Computed values

HSE06 on r2SCAN+rVV10 geometries run on GaN:In (8.33 cat%), layered hexagonal structure with the layers fixed flat, stress-free, one quasi-random Ga44In4N48 cell (remark: not checked against measurements) finished: valence band offset relative to the wurtzite phase (anion-aligned) = 0.40 eV, CBM offset from the wurtzite phase with alignment at the anions = -0.01 eV
r2SCAN on r2SCAN+rVV10 geometries run on a free-standing (111) film of 5 cation layers cut from non-polar orthorhombic (Pbcn) Hf0.5Zr0.5O2, indexed on a 4.9 × 5.7 × 5.2 Å cell, Hf and Zr in alternate planes, at +3% biaxial strain, bare (remark: not checked against measurements; it may have no barrier to the lower form; only metastable) finished: surface energy γ (mean of both faces, relative to the equally strained crystal) = 1.38 J m-2, energy above the unstrained bulk P21/c phase = 601.3 meV per cation, E_vac at the face with positive polarisation charge referenced to E_vac at the face with negative polarisation charge = -0.09 eV
HSE06-D3(BJ) on r2SCAN+rVV10 geometries run on parallel bilayer of InSe in AbbA AbbA stacking, under a vertical pressure of 1 GPa, sites lettered from the bottom, anions in capitals (remark: not checked against measurements; sensitive to the layer spacing, which this method didn't relax) finished: energy (enthalpy) relative to AbbA BccB stacking = 201.25 meV per unit cell
scalar-relativistic ωB97M-V run on isolated neutral Ar–Cd diatomic system, lowest electronic state found, classical scattering by the repulsive part of the potential, by centre-of-mass energy (remark: not checked against measurements; the basis may hold a barely bound electron too tightly) finished: transport cross-section σ_tr at E = 3000 eV = 0.657 Å²
PBEsol (partly with r2SCAN force constants) + T-matrix and Boltzmann transport run on diamond cubic elemental silicon, interstitial C, neutral, 1e20 defects/cm³ (remark: the same calculation in r2SCAN missed its lab check; rough, as its electronic state depends on the k-points; rough, as it relaxed to another structure than r2SCAN's; that move may be an artifact of one k-point; rough, as its distortion may be an artifact of one k-point) finished: suppression of the phonon thermal conductivity at 300 K = 63 %, thermal resistivity increment ΔW (300 K) = 13 m K/kW
DFT (LDA) run on polar orthorhombic (Pca21) HfO2 with Si on 6.25% of the cation sites, (001) film at -2% biaxial strain, one quasi-random Hf30Si2O64 cell, single domain, axis 1 the long one and 3 along the polarization as counted from fluorite (remark: not checked against measurements) finished: second-order elastic constant C44 = 93 GPa, second-order elastic constant C55 = 95 GPa, second-order elastic constant C66 = 141 GPa
LDA on r2SCAN+rVV10 geometries run on free-standing GeO2 in the rutile structure (P42/mnm, (101) slab, thickness = 6 cation layers), 2×1 cell, with 5 H2O taken up on each face per 46 Å² cell (remark: the same calculation in r2SCAN+rVV10 missed its lab check) finished: surface energy γ (mean of both faces, relative to the crystal and free H2O at 0 K) = -1.31 J m-2, average adsorption energy E_ads per H2O molecule, referenced to the clean slab (negative if favourable) = -1.884 eV
B2GP-PLYP-D3(BJ)//ωB97X-D3(BJ) run on gaseous ZnEt(vinyl), name: ethyl(vinyl)zinc (remark: not checked against measurements) finished: vertical ionisation energy (VIE) = 9.02 eV, adiabatic ionization energy = 8.47 eV